Calculated properties

## LuKO2 in R-3m, neutral V_O, 28 atoms per supercell, pure elements as reference
r2SCAN results
formation energy E_f: 7.1 eV

## AlZnFe2 in P4/mmm, neutral Zn_Al, 32 atoms per supercell, pure elements as reference
PBEsol results
formation energy E_f: 0.5 eV

## GaBaGeH in P3m1, neutral Ge_i, 36 atoms per supercell, pure elements as reference
r2SCAN+rVV10+SOC results
remark: doubtful: it includes the strain energy of another functional's geometry
formation energy E_f: 3.8 eV

## Mo2CrPtN in P4/mmm, neutral Cr vacancy, 30-atom cell, from the pure elements
SOGGA11 results
remark: doubtful: it includes the strain energy of another functional's geometry
formation energy E_f: 1.5 eV

## Hf3Zr2CN4 in R3m, neutral Hf vacancy (site 2 of 3), 30-atom cell, from the pure elements
MACE-MPA-0 (machine-learned potential) results
formation energy E_f: 4.5 eV

## NiHf6Te2 in P31m, neutral Te_i, 27 atoms per supercell, pure elements as reference
SevenNet-l3i5 (machine-learned potential) results
remark: doubtful
formation energy E_f: 1.6 eV

## Zn2Pt7Ca3 in C2/m, neutral V_Zn, 36 atoms per supercell, pure elements as reference
SG4 results
remark: doubtful: it includes the strain energy of another functional's geometry
formation energy E_f: 1.8 eV

## Al3Zr12Hf in P4/mmm, neutral V_Al (site 2 of 2), 32 atoms per supercell, pure elements as reference
SevenNet-0 (machine-learned potential) results
formation energy E_f: 2.8 eV

## ordered Ga0.5Al0.5As0.5Sb0.5 in P-4m2, neutral As_Ga, 32 atoms per supercell, pure elements as reference
HSE06 results
remark: doubtful: it includes the strain energy of another functional's geometry
formation energy E_f: 2.0 eV

## In5Sc3 in Cmmm, neutral V_In (site 2 of 3), indium-rich, 32 atoms/cell
HSE06 results
remark: doubtful: it includes the strain energy of another functional's geometry
formation energy E_f: 1.6 eV

## InAu2PdCo in P3m1, neutral Co_Au (8-fold site), 30 atoms per supercell, pure elements as reference
vdW-DF-C09 results
remark: doubtful: it includes the strain energy of another functional's geometry
formation energy E_f: 1.4 eV

## W2VCN2 in P-6m2, neutral Va_V, 24 atoms per supercell, pure elements as reference
optB88-vdW results
remark: doubtful: it includes the strain energy of another functional's geometry
formation energy E_f: 2.6 eV

## In2B2PAs3 in Cm, neutral V_B (site 1 of 2), 32 atoms per supercell, pure elements as reference
PET-OMat-S (machine-learned potential) results
formation energy E_f: -1.6 eV

## Al2Bi2SrO7 in R32, neutral V_O (2-fold site), 48 atoms per supercell, pure elements as reference
SOGGA results
remark: doubtful: it includes the strain energy of another functional's geometry
formation energy E_f: 5.6 eV

## Sn2Hf3Se5Te5 in P1, neutral V_Hf (site 3 of 3), 30 atoms per supercell, pure elements as reference
HSE06+D3(BJ) results
remark: doubtful: it includes the strain energy of another functional's geometry
formation energy E_f: 5.4 eV

## Zn3Hg3CdTe7 in R3m, neutral V_Hg (site 3 of 3), 42 atoms per supercell, pure elements as reference
r2SCAN results
remark: doubtful
formation energy E_f: 1.4 eV